{"formula": "elementary step RhCl(CO)₂* → Rh(CO)₂* + Cl* on CO-covered Rh(111) with 7.9 preadsorbed CO per nm²", "case": "surface cell area 1.01 nm²", "xc": "harmonic transition-state theory on r²SCAN+rVV10//rev-vdW-DF2", "remark": "the same calculation in rev-vdW-DF2 missed its lab check on clean surfaces' barriers; the barrier may be too high, as the path starts above the reactants' lowest state; the layer rearranges into a higher form than its reference, and a lower one may exist; any barrier to entering the layer is left out; the slab's lower magnetic state isn't used; may be too fast, as any rise to the separated fragments isn't counted", "log10(sr) at 300 °C, with sr the reactive sticking coefficient without blocking by the layer": 0.0}
{"formula": "Si₂H₆(ads) → SiH₃SiH₂(ads) + H(ads) on Mo(110) at a Cl precoverage of 5.3 nm⁻²", "case": "surface cell area 1.12 nm²", "xc": "harmonic transition-state theory on optB88-vdW//rev-vdW-DF2", "remark": "the same calculation in rev-vdW-DF2 missed its lab check on clean surfaces' barriers", "log10(sr) at 300 °C, with sr the reactive sticking coefficient without blocking by the layer": 0.0}
{"formula": "N₂H₄(ad) → NH₂NH(ad) + H(ad) on EtCp/Ru(0001) (EtCp precoverage 1.9 × 10¹⁴ cm⁻²)", "case": "surface cell area 1.59 nm²", "xc": "harmonic transition-state theory on r²SCAN+rVV10//rev-vdW-DF2", "remark": "the same calculation in rev-vdW-DF2 missed its lab check on clean surfaces' barriers; any barrier to entering the layer is left out", "log10(sr) at 300 °C, with sr the reactive sticking coefficient without blocking by the layer": 0.0}
{"formula": "the reaction Al(C2H5)3* → Al(C2H5)2* + C2H5* on Al-terminated θ-CuAl2(001) precovered with 1.1 acac per nm²", "case": "1.83 nm² cell, acac: acetylacetonate", "xc": "harmonic transition-state theory on RPBE//rev-vdW-DF2", "remark": "may be too fast, as any rise to the separated fragments isn't counted", "log10(sr) at 300 °C, with sr the reactive sticking coefficient without blocking by the layer": -8.4}
{"formula": "reaction Ir(acac)(CO)2* → Ir(CH3C(O)CC(CH3)O)(CO)2* + H* on Ir(111) precovered with 6.2 CH3 per nm²", "case": "1.61 nm² cell, acac: acetylacetonate", "xc": "harmonic transition-state theory on RPBE//rev-vdW-DF2", "remark": "the barrier may be too high, as the path starts above the reactants' lowest state; may be too fast, as any rise to the separated fragments isn't counted", "log10(sr) at 300 °C, with sr the reactive sticking coefficient without blocking by the layer": -43.7}